Calculated properties

formula & space group & method & result \\
\hline
BaFe2C2 & I4/mmm & DFT-r2SCAN & states at the Fermi level 0.44 per eV per atom \\
Sr2InNbO6 & Fm-3m & DFT-r2SCAN & distance to the next valence band 0.00 eV \\
PbPdPaSe3 & P2_1/m & r2SCAN+rVV10 & mean Bader charge (Pb) 0.88 e; mean Bader charge (Pd) -0.19 e; mean Bader charge (Pa) 2.04 e; mean Bader charge (Se) -0.91 e \\
CALGO & I4mm & DFT-r2SCAN & volume 11 Å³/atom \\
La2NiRuO6 & R-3 & r2SCAN+U & field gradient Vzz (O) 6.74 ×10²¹ V/m²; field gradient's asymmetry (O) 0.19; quadrupole coupling size (O) 4.17 MHz; highest NQR line (O) 1.24 MHz \\
Ca2Au & Pnma & DFT-r2SCAN & resistivity times mean free path along worst axis 23.5 ×10⁻¹⁶ Ω m² \\
CaCuF4 & I4/mcm & DFT-r2SCAN & largest spin moment within a sphere 0.77 μB; best other order less best altermagnet -1.8 meV per magnetic atom \\
Al4SiC4 & P63mc & DFT-r2SCAN & field gradient Vzz (Si) -1.34 ×10²¹ V/m²; field gradient's asymmetry (Si) 0.00 \\
RhCuZn6 & Pmm2 & DFT-r2SCAN & energy of formation -0.2 eV/atom \\
Fr2KMnF6 & I4/mmm & r2SCAN+U & volume 19 Å³/atom \\
Rb4ZnBi2 & R-3m & r2SCAN+rVV10 & hole mass (in the ab plane) 2.2 m_e; hole mass (along c) 12 m_e \\
ordered SrI1.5Br0.5 & C2/m & r2SCAN+rVV10 shifted to the HSE06 gap & refractive index at long wavelengths 1.88; electronic permittivity 3.52; refractive index at 589 nm 1.92; birefringence at long wavelengths 0.015; birefringence at 589 nm 0.017; Abbe number 26 \\
Ag4P3Se4 & P-1 & DFT-r2SCAN & energy above hull 0.0 meV/atom; cohesive energy 3.04 eV/atom; density 5.40 g/cm³ \\
K3Bi2MnSe6 & C2/m & r2SCAN+rVV10 & states at Fermi level with spin-orbit coupling 0.17 per eV per atom \\
magnesium selenate & Cmcm & DFT-r2SCAN & mean Bader charge (Mg) 1.79 e; mean Bader charge (Se) 3.04 e; mean Bader charge (O) -1.21 e \\
Ag2PO4 & P-1 & DFT-r2SCAN & nearest neighbours (P–O) 1.51 Å; nearest neighbours (Ag–O) 2.11 Å \\